Computed values

When PbP (P-3m1) is calculated with rev-vdW-DF2, the crystallographic density D_x is 8.092 g/cm³, the average nearest-neighbor distance is 2.797 Å, the length of lattice vector a is 3.395 Å, the c-axis length is 9.791 Å and the average distance from the Pb site to its 4 nearest neighbors is 3.288 Å.
We ran r²SCAN on TaNbAsBi (Pmm2) and found that its crystallographic density D_x is 11.45 g/cm³, its average nearest-neighbor distance is 2.705 Å, its length of lattice vector a is 3.602 Å, its b-axis lattice constant is 3.613 Å, its c-axis length is 12.43 Å and its average distance from the Bi site to its 6 nearest neighbors is 2.838 Å.
When Nb2V (Cmmm) is calculated with r²SCAN, the crystallographic density D_x is 7.934 g/cm³, the average nearest-neighbor distance is 2.701 Å, the length of lattice vector a is 4.577 Å, the b-axis lattice constant is 13.47 Å, the c-axis length is 3.214 Å and the average distance from the V site to its 8 nearest neighbors is 2.765 Å.
When VWSiGe3 (Amm2) is calculated with r²SCAN, the crystallographic density D_x is 9.268 g/cm³, the average nearest-neighbor distance is 2.631 Å, the length of lattice vector a is 4.609 Å, the b-axis lattice constant is 4.625 Å, the c-axis length is 8.083 Å and the average distance from the V site to its 10 nearest neighbors is 2.670 Å.